HSE predicts that a neutral K vacancy (V_K) in cubic RuNbK2O6 (Fm-3m) (30 atoms per supercell) has a density of states N(E) averaged over approximately E_F ± 0.4 eV of 0.367 states/eV per atom.